orthorhombic LaScO3 (Pnma) by DFT-r2SCAN → strongest IR peak position 323 cm⁻¹, intensity of the strongest IR band 624 km/mol, total integrated IR intensity 5597 km/mol, frequency of the highest polar LO mode 653 cm⁻¹
antifluorite beryllium carbide by DFT-r2SCAN → average on-site IFC (Be) 211 N/m, average on-site IFC (C) 324 N/m
Cd₂As₃I (No. 15), electrons in the conduction band by HSE06 with spin–orbit coupling → thermoelectric power (TEP) at 900 K with doping of 1e+18 per cubic centimetre -562 uV/K, thermoelectric power (TEP) at 900 K with doping of 1e+19 per cubic centimetre -366 uV/K, thermoelectric power (TEP) at 900 K with doping of 1e+20 per cubic centimetre -188 uV/K, thermoelectric power (TEP) at 900 K with doping of 1e+21 per cubic centimetre -68 uV/K
Ni₃Ti₃Te₂O₁₆ (No. 8) by r2SCAN+U and HSE06 → maximum thickness-shear electromechanical coupling coefficient k² 3.6 %, highest transverse thin-film piezoelectric coefficient e_31,f 0.61 C/m2, maximum piezoelectric energy-harvesting figure of merit (FOM) 3.6 GPa